DFT results

## NiTi2 in Fm-3m, neutral Ti on the Ni site (TiNi), 24-atom cell
RPBE results
density of states within about 0.4 eV of the Fermi level: 1.528 states/eV per atom

## InAl2P3 in P3m1, substitutional Ge on the Al site (GeAl) (site 2 of 2), 1 in 8
DFT-PBEsol results
lattice constant a: 3.978 Å
lattice constant c: 9.660 Å
mean distance from the doped site to its 4 nearest neighbours: 2.428 Å
change in volume per atom: 0.183 %

## orthorhombic NiGe in Pnma, (100) surface, 5.3 Å film
DFT-PBE results
work function: 4.45 eV

## GaBP2 in P-4m2
r²SCAN+rVV10 results
computed band gap: 0.49 eV

## ordered Sb2Se0.5Te2.5(010) in Cm, 8.5 Å film
PBE+D3(BJ) results
electron affinity: 3.93 eV

## Pd2GeSi in Pmn21, (100) surface, 6.9 Å film
DFT-PBEsol results
work function: 4.56 eV

## ordered PbS0.5Se0.5(110) in P4/mmm, 9.0 Å film
DFT-PBE results
ionization potential: 4.16 eV

## ScIn2Al3N6(10-10) in P31m, 4.9 Å film
DFT-PBEsol results
surface energy: 1.71 J/m²

## TaSnSe4 in P-3m1, substitutional Zr on the Ta site (ZrTa), 1 in 4
rev-vdW-DF2 results
remark: doubtful: it includes the strain energy of another functional's geometry
substitution energy: -1.98 eV

## ordered Sn0.25Si0.75O2 in C2
DFT-PBEsol results
volume: 15.6 Å³ per atom

## ZnO, (100) film, about 11 Å thick, with Cu for the outermost Zn
DFT-PBEsol results
remark: doubtful: a missing or small moment may come from starting with too little spin, or none
work function: 5.76 eV

## ordered In0.5AlGa0.5S3 in R3, neutral In on the Al site (InAl) (site 1 of 2), 30-atom cell, from the pure elements
PET-OMat-S (machine-learned potential) results
formation energy: 1.32 eV